Simulation summary

Q: What does r2SCAN+D4 give for In2CdZn3P2N8 [P1]?
A: The m_h* (harmonic average over directions) is 1.019 m0.

Task: estimate the r2SCAN meta-GGA result for InAsO3 [R3m].
Answer: m_h* (harmonic average over directions) 2.191 m0

Q: What does r2SCAN meta-GGA give for trisodium vanadate [P-43m] (remark: doubtful)?
A: The m_h* (harmonic average over directions) is 6.843 m0.

Q: What does SG4 give for KRb2TlCl6 [R-3] (remark: doubtful)?
A: The m_h* (harmonic average over directions) is 2.708 m0.